Computed values

Compound & Functional & Remark & Result \\
\hline
Cu$_{3}$Al(100) with an antimony(0001) overlayer, lattice match 2 & r2SCAN+rVV10 & - & ideal work of separation (W$_{sep}$) 1.14 J m-2; minimum distance across the interface d$_{min}$ 2.70 Å; contact potential difference Φ(Sb) − Φ(Cu$_{3}$Al) -0.414 eV \\
Ca$_{4}$Bi$_{2}$O(001) with a calcium chloride (010) overlayer, lattice match 2 & r2SCAN+rVV10 & - & ideal work of separation (W$_{sep}$) 0.350 J m-2; minimum distance across the interface d$_{min}$ 2.70 Å; dipole-induced potential shift at the interface 0.399 eV \\
R-3m Ba2NF(0001) on P63/mmc InSe(0001) & r2SCAN+rVV10 & - & ideal work of separation (W$_{sep}$) 0.450 J m-2; minimum distance across the interface d$_{min}$ 3.11 Å; dipole-induced potential shift at the interface -1.47 eV \\
copper gallium diselenide (110) with a MgAl$_{2}$C$_{2}$(10$\bar{1}$1) overlayer & r2SCAN+rVV10 & - & ideal work of separation (W$_{sep}$) 0.657 J m-2; minimum distance across the interface d$_{min}$ 2.43 Å; dipole-induced potential shift at the interface -1.33 eV \\
tin dioxide (110) with a silicon(110) overlayer & r2SCAN+rVV10 & - & ideal work of separation (W$_{sep}$) 2.59 J m-2; minimum distance across the interface d$_{min}$ 1.69 Å; dipole-induced potential shift at the interface -0.708 eV \\
HoAuSn(110) with a magnesium silicide (110) overlayer & r2SCAN+rVV10 & - & ideal work of separation (W$_{sep}$) 2.20 J m-2; minimum distance across the interface d$_{min}$ 2.68 Å; dipole-induced potential shift at the interface -0.357 eV \\
germanium(100) with a magnesium phosphide (100) overlayer & r2SCAN+rVV10 & - & ideal work of separation (W$_{sep}$) 1.43 J m-2; minimum distance across the interface d$_{min}$ 2.35 Å; dipole-induced potential shift at the interface -0.0168 eV \\
ferroelectric orthorhombic hafnium oxide (100) with a zirconium nitride (100) overlayer & r2SCAN+rVV10 & this method failed a lab check: work of separation & ideal work of separation (W$_{sep}$) 1.99 J m-2 \\
titanium(III) oxide (11$\bar{2}$0) with a BaAg$_{5}$(10$\bar{1}$0) overlayer, lattice match 2 & r2SCAN+rVV10 & - & ideal work of separation (W$_{sep}$) 1.22 J m-2; minimum distance across the interface d$_{min}$ 2.62 Å; contact potential difference Φ(BaAg$_{5}$) − Φ(Ti$_{2}$O$_{3}$) -1.03 eV \\
yttrium scandate (001) with a BaSiN$_{2}$(010) overlayer, lattice match 2 & r2SCAN+rVV10 & - & ideal work of separation (W$_{sep}$) 0.772 J m-2; minimum distance across the interface d$_{min}$ 2.48 Å; dipole-induced potential shift at the interface -2.09 eV \\
indium phosphide (110) with a ditantalum nitride (11$\bar{2}$$\bar{1}$) overlayer & r2SCAN+rVV10 & this method failed a lab check: work of separation & ideal work of separation (W$_{sep}$) 2.29 J m-2 \\
Na$_{2}$HgO$_{2}$(001) with a zinc oxide (10$\bar{1}$0) overlayer & r2SCAN+rVV10 & - & ideal work of separation (W$_{sep}$) 0.840 J m-2; minimum distance across the interface d$_{min}$ 2.07 Å; dipole-induced potential shift at the interface 2.60 eV \\
tantalum oxynitride (111) with a copper antimony disulfide (001) overlayer & r2SCAN+rVV10 & - & ideal work of separation (W$_{sep}$) 0.767 J m-2; minimum distance across the interface d$_{min}$ 2.15 Å; dipole-induced potential shift at the interface -0.661 eV \\
cubic tantalum nitride (100) with a hexagonal lanthanum(0001) overlayer, lattice match 2 & r2SCAN+rVV10 & - & ideal work of separation (W$_{sep}$) 2.38 J m-2; minimum distance across the interface d$_{min}$ 2.45 Å; contact potential difference Φ(La) − Φ(TaN) 0.356 eV \\
Fm-3m PbS(100) on P63/mmc Li3P(10-11), fit 2 & r2SCAN+rVV10 & - & ideal work of separation (W$_{sep}$) 0.891 J m-2; minimum distance across the interface d$_{min}$ 2.38 Å; dipole-induced potential shift at the interface 1.13 eV \\
I-42d ZnSiAs2(101) on P-4m2 AlInP2(100) [zincblende (110)] & r2SCAN+rVV10 & - & ideal work of separation (W$_{sep}$) 1.01 J m-2; minimum distance across the interface d$_{min}$ 2.25 Å; dipole-induced potential shift at the interface -0.0915 eV \\
hexagonal silicon nitride (0001) with an YCuS$_{2}$(001) overlayer & r2SCAN+rVV10 & - & ideal work of separation (W$_{sep}$) 0.799 J m-2; minimum distance across the interface d$_{min}$ 1.89 Å; dipole-induced potential shift at the interface -1.47 eV \\
Cmc21 BaMgF4(010) on Cmcm Sr2Ta2O7(010) & r2SCAN+rVV10 & - & ideal work of separation (W$_{sep}$) 1.13 J m-2; minimum distance across the interface d$_{min}$ 2.45 Å; dipole-induced potential shift at the interface 0.0153 eV \\
zirconia(110) (polar orthorhombic hafnia structure)/Pt$_{3}$Sn(111) interface & r2SCAN+rVV10 & this method failed a lab check: a work of adhesion's change between two substrates & separation work 1.50 J m-2; work of adhesion (lesser of the work of separation and twice the metal surface energy) 1.50 J m-2; wetting angle θ 96.9 ° \\
sodium chloride (001) (rock salt structure)/rhodium(111) interface & r2SCAN+rVV10 & this method failed a lab check: a work of adhesion's change between two substrates & separation work 0.540 J m-2; work of adhesion (lesser of the work of separation and twice the metal surface energy) 0.539 J m-2; wetting angle θ 143 ° \\
beryllium silicon nitride (010) with a tantalum(110) overlayer & r2SCAN+rVV10 & this method failed a lab check: work of separation & ideal work of separation (W$_{sep}$) 3.20 J m-2 \\
silicon(110) with a NaErS$_{2}$(10$\bar{1}$4) overlayer, lattice match 2 & r2SCAN+rVV10 & - & ideal work of separation (W$_{sep}$) 0.781 J m-2; minimum distance across the interface d$_{min}$ 2.29 Å; dipole-induced potential shift at the interface -1.71 eV \\
terbium arsenide (100) with an erbium arsenide (100) overlayer & r2SCAN+rVV10 & - & ideal work of separation (W$_{sep}$) 1.89 J m-2; minimum distance across the interface d$_{min}$ 2.87 Å; contact potential difference Φ(ErAs) − Φ(TbAs) 0.114 eV \\
R-3m Bi2Te3(0001) on P63/m Si3N4(10-10), fit 2 & r2SCAN+rVV10 & - & ideal work of separation (W$_{sep}$) 0.662 J m-2; minimum distance across the interface d$_{min}$ 2.16 Å; dipole-induced potential shift at the interface -0.834 eV \\
ScAl$_{3}$N$_{4}$(010) [wurtzite (11-20)] with a TmAu(110) overlayer & r2SCAN+rVV10 & this method failed a lab check: work of separation & ideal work of separation (W$_{sep}$) 2.17 J m-2 \\
P6422 TaSi2(0001) on I4/mcm Cr5B3(101) & r2SCAN+rVV10 & - & ideal work of separation (W$_{sep}$) 4.85 J m-2; minimum distance across the interface d$_{min}$ 2.08 Å; contact potential difference Φ(TaSi$_{2}$) − Φ(Cr$_{5}$B$_{3}$) -0.207 eV \\
actinium oxide (0001) with a fcc cobalt(111) overlayer & r2SCAN+rVV10 & this method failed a lab check: work of separation & ideal work of separation (W$_{sep}$) 1.51 J m-2 \\
Zr$_{3}$GeO$_{8}$(001) with a copper zinc germanium sulfide (001) overlayer & r2SCAN+rVV10 & - & ideal work of separation (W$_{sep}$) 0.871 J m-2; minimum distance across the interface d$_{min}$ 2.07 Å; dipole-induced potential shift at the interface 0.546 eV \\
P63/mmc WS2(0001) on Fd-3m Si(110), fit 3 & r2SCAN+rVV10 & - & ideal work of separation (W$_{sep}$) 0.272 J m-2; minimum distance across the interface d$_{min}$ 3.01 Å; dipole-induced potential shift at the interface -0.0837 eV \\
Pa-3 PdSb2(110) on Im-3m W(110), fit 3 & r2SCAN+rVV10 & - & ideal work of separation (W$_{sep}$) 3.36 J m-2; minimum distance across the interface d$_{min}$ 2.66 Å; contact potential difference Φ(PdSb$_{2}$) − Φ(W) -0.642 eV \\
boron arsenate (100) with a tantalum disilicide (10$\bar{1}$0) overlayer & r2SCAN+rVV10 & this method failed a lab check: work of separation & ideal work of separation (W$_{sep}$) 2.36 J m-2 \\
Fm-3m TiN(100) on F-43m HfPdSn(100) & r2SCAN+rVV10 & this method failed a lab check: work of separation & ideal work of separation (W$_{sep}$) 1.33 J m-2 \\